Computed values

MnFe2CoNi2 [No. 123], (110)-oriented surface, 3.4 Å thick film; DFT-PBEsol; magnetic moment: 2.1 μ_B/atom